DFT results

Calculations on CrMo₂Ti₃N₆ (P3m1) (on the lattice of Hf3Mo2CrN6) with PW91 yield a net magnetic moment of 0.18 μB per atom.
With r2SCAN meta-GGA, we obtain for RuZrBa₂O₆ (Fm3̄m) (-3% biaxial strain in the (001) plane) a net magnetic moment of 0.20 μB per atom.